{"compound": "tetragonal Ba8AgTa7O16N8 (110) surface", "space_group": "P4mm, No. 99", "method": "r2SCAN", "surface energy [J/m2]": 0.9}
{"compound": "eta-phase (Nb3Ni2Si)", "system": "(311) facet, treated as non-magnetic", "method": "r2SCAN", "surface energy [J/m2]": 2.6}
{"compound": "ZrAuAl", "space_group": "P63mc", "system": "(10-13) surface", "method": "r2SCAN", "surface energy [J/m2]": 1.8}
{"compound": "monoclinic ScNb2O6 (010) surface", "space_group": "P2_1/c, No. 14", "method": "r2SCAN", "surface energy [J/m2]": 1.0}
{"compound": "tetragonal Na2Ga7Ge (100) surface", "space_group": "P-4m2, No. 115", "method": "r²SCAN+rVV10", "surface energy [J/m2]": 0.7}
{"compound": "hexagonal Ta2Ni3Ge (10-11) surface", "space_group": "P6_3/mmc, No. 194", "method": "r2SCAN", "surface energy [J/m2]": 2.6}
{"compound": "rhombohedral Ti3MnCo4 (01-15) surface", "space_group": "R-3m, No. 166", "method": "r2SCAN", "surface energy [J/m2]": 2.6}
{"compound": "orthorhombic Ag2S (130) surface", "space_group": "Cmcm, No. 63", "method": "r2SCAN", "surface energy [J/m2]": 0.4}
{"compound": "rhombohedral Sr2NiGa (0001) surface", "space_group": "R3m, No. 160", "system": "treated as non-magnetic", "method": "r²SCAN+rVV10", "surface energy [J/m2]": 0.4}
{"compound": "hexagonal Ti5Si3C (11-22) surface", "space_group": "P6_3/mcm, No. 193", "method": "r2SCAN", "surface energy [J/m2]": 2.2}
{"compound": "orthorhombic MgTi2N3 (102) surface", "space_group": "Pnma, No. 62", "method": "r2SCAN", "surface energy [J/m2]": 1.5}
{"compound": "tetragonal Ni4Cu4Zn (211) surface", "space_group": "I4/mmm, No. 139", "method": "r2SCAN", "surface energy [J/m2]": 2.0}
{"compound": "BiIn3Te3", "space_group": "Cm", "system": "(010) surface", "method": "r²SCAN+rVV10", "surface energy [J/m2]": 0.4}
{"compound": "orthorhombic Ca2ZnP2 (130) surface", "space_group": "Cmc2_1, No. 36", "method": "r²SCAN+rVV10", "surface energy [J/m2]": 0.9}
{"compound": "Sr5Bi3", "space_group": "P63/mcm", "system": "(10-12) surface", "method": "r²SCAN+rVV10", "surface energy [J/m2]": 0.6}
{"compound": "orthorhombic TiNb2C3 (103) surface", "space_group": "Immm, No. 71", "method": "r2SCAN", "surface energy [J/m2]": 1.7}
{"compound": "CoCd4In7Sn4As16", "space_group": "I-4", "system": "(112) surface", "method": "r²SCAN+rVV10", "surface energy [J/m2]": 0.8}
{"compound": "tetragonal La3Mg2 (103) surface", "space_group": "I4/mmm, No. 139", "method": "r²SCAN+rVV10", "surface energy [J/m2]": 1.0}
{"compound": "orthorhombic Y2ZrCo2 (013) surface", "space_group": "Immm, No. 71", "method": "r2SCAN", "surface energy [J/m2]": 1.4}
{"compound": "monoclinic LaSbS3 (100) surface", "space_group": "P2_1/c, No. 14", "method": "r2SCAN", "surface energy [J/m2]": 0.1}
{"compound": "tetragonal RuAl2 (105) surface", "space_group": "I4/mmm, No. 139", "method": "r2SCAN", "surface energy [J/m2]": 2.0}
{"compound": "orthorhombic Pr3BiO4Br4 (012) surface", "space_group": "Pmm2, No. 25", "method": "r2SCAN", "surface energy [J/m2]": 0.4}
{"compound": "NaAg7Cd16Ga8S32", "space_group": "Cm", "system": "(010) surface", "method": "r2SCAN", "surface energy [J/m2]": 0.5}
{"compound": "ScCu4Ag", "space_group": "F-43m", "system": "(331) surface", "method": "r2SCAN", "surface energy [J/m2]": 1.7}